First-principles data

Compound & Theory & Remark & Reaction energy with each species adsorbed separately [eV] \\
\hline
reaction OH* → H* + O* on Sc/Si-terminated ScSi(010) (axes c < a < b) & r²SCAN+rVV10//rev-vdW-DF2 & not checked against measurements; the program warned about an electronic state & -0.09 \\
RuO(C$_2$H$_5$)F$_3$(ads) → RuO(C$_2$H$_4$)F$_3$(ads) + H(ads) on the Ru(0001) surface & r²SCAN+rVV10//rev-vdW-DF2 & this method puts whole depositions too far uphill & -0.25 \\
scission of surface-bound RhO(CH$_2$CHCHCH$_2$) into surface-bound RhO and CH$_2$CHCHCH$_2$ on Rh(211) & RPBE//rev-vdW-DF2 & this method puts whole depositions too far uphill & -0.62 \\
splitting of molecularly adsorbed H$_2$ into 2 H adatoms on the Si-terminated (112) facet of tetragonal-phase WSi$_2$ & RPBE//rev-vdW-DF2 & not checked against measurements & -1.06 \\